Formula, Space group, System, Method, Result, lab value
FeSn2 (iron distannide), "Fmmm, orthorhombic", -, r2SCAN, density of states N(E) averaged over approximately EF ± 0.4 eV 0.369 states/eV per atom; highest spin moment of any atom 2.266 μ_B, "FeSn2 (tetragonal, I4/mcm): ordered moment = 1.6 μB (for Fe, neutron diffraction)"
Au2InPd7Sn2, "Cm, monoclinic", pressure: 5 GPa, HSE06, density of states N(E) averaged over approximately EF ± 0.4 eV 0.300 states/eV per atom, -
GaAl7N2As6, "Pm, monoclinic", -, PBEsol, density of states N(E) averaged over approximately EF ± 0.4 eV 0.114 states/eV per atom, -
ZrSeTe, "P-1, triclinic", -, r2SCAN+D3(BJ), density of states N(E) averaged over approximately EF ± 0.4 eV 0.161 states/eV per atom, -
AlB2-type manganese diboride, -, +3.38% [1-100]/[0001] shear strain, AM05, density of states N(E) averaged over approximately EF ± 0.4 eV 0.278 states/eV per atom; highest spin moment of any atom 2.353 μ_B, "unstrained MnB2 (P6/mmm): ordered moment = 2.6 μB (for Mn, 77 K)"
CrPt6Cu, "I4/mmm, tetragonal", -, PBEsol, "density of states N(E) averaged over approximately EF ± 0.4 eV 1.072 states/eV per atom; spin polarisation of the electronic states near the Fermi level 18.11 %; highest spin moment of any atom 2.409 μ_B; magnetocrystalline anisotropy K per atom (K > 0 for an easy axis) 0.001 meV atom⁻¹; volumetric magnetocrystalline anisotropy Kmc (positive for easy axis, negative for easy plane) 0.006 MJ/m³; orbital moment of the most magnetic element 0.100 μ_B", -
Al7InP8, P-3m1, -, r2SCAN+D3(BJ), density of states N(E) averaged over approximately EF ± 0.4 eV 0.174 states/eV per atom, -
NiIn5, "I4/mcm, tetragonal", -1.5% isotropic strain within the (001) plane, r2SCAN, density of states N(E) averaged over approximately EF ± 0.4 eV 0.339 states/eV per atom; strain-induced change in total energy 1.715 meV atom⁻¹; average of the two in-plane principal stresses (tension taken as positive) -0.819 GPa, -
Hf3NbS8, "R-3m, rhombohedral", -, r2SCAN+SOC, density of states N(E) averaged over approximately EF ± 0.4 eV 0.309 states/eV per atom, -
Ta2MoWSi2C6, Cm, +2.4% biaxial strain in the (001) plane, vdW-DF-cx, density of states N(E) averaged over approximately EF ± 0.4 eV 0.434 states/eV per atom, -
Ba5Zn6, P-6m2, -, LDA+SOC, density of states N(E) averaged over approximately EF ± 0.4 eV 0.855 states/eV per atom, -
PdSn3, "Cmce, orthorhombic", -, PBEsol, density of states N(E) averaged over approximately EF ± 0.4 eV 0.367 states/eV per atom, -
La2Co2SiGeP2, "P21/m, monoclinic", FM, LDA, density of states N(E) averaged over approximately EF ± 0.4 eV 0.614 states/eV per atom; highest spin moment of any atom 0.000 μ_B, -
Pt3Ni4, "Immm, orthorhombic", spin polarisation off, MS-B86bl, density of states N(E) averaged over approximately EF ± 0.4 eV 1.723 states/eV per atom, -
Ni5Ge, "Cmme, orthorhombic", spins antiparallel between neighbouring (110) planes, PBEsol, density of states N(E) averaged over approximately EF ± 0.4 eV 1.425 states/eV per atom; highest spin moment of any atom 0.000 μ_B; total energy relative to the FM-initialised calculation 0.24 meV per Ni atom, -
Y4SiPTeSe, P2/m, -, PBEsol, density of states N(E) averaged over approximately EF ± 0.4 eV 0.277 states/eV per atom, -
TaPd9Ga2, "I4/mmm, tetragonal", ordered I4/mmm structure with 67% unlike-atom pairs, HSEsol, density of states N(E) averaged over approximately EF ± 0.4 eV 0.271 states/eV per atom, -
Ga2Al4N3As3, "Cm, monoclinic", -1% [010] uniaxial strain, mBEEF, density of states N(E) averaged over approximately EF ± 0.4 eV 0.069 states/eV per atom, -
Ba5ZnCd5, "Amm2, orthorhombic", -, MS-B86bl, density of states N(E) averaged over approximately EF ± 0.4 eV 0.879 states/eV per atom, -
Ta2MoCo6Al3, "P4/mmm, tetragonal", -, mBEEF, density of states N(E) averaged over approximately EF ± 0.4 eV 0.574 states/eV per atom, -
Mn2Cu9Sb, "P4/mmm, tetragonal", -, r2SCAN, density of states N(E) averaged over approximately EF ± 0.4 eV 0.349 states/eV per atom; spin polarisation of the electronic states near the Fermi level -32.78 %; highest spin moment of any atom 4.004 μ_B, -
NiPd7Al8, "Cm, monoclinic", -, r2SCAN, density of states N(E) averaged over approximately EF ± 0.4 eV 0.405 states/eV per atom, -
MoReSe4, "P21/m, monoclinic", -, rev-vdW-DF2, density of states N(E) averaged over approximately EF ± 0.4 eV 0.344 states/eV per atom, -
Rh2Ni4In7Sn, "Pm, monoclinic", in the unit cell of Rh2Pt4In7Sn, SG4, density of states N(E) averaged over approximately EF ± 0.4 eV 0.678 states/eV per atom, -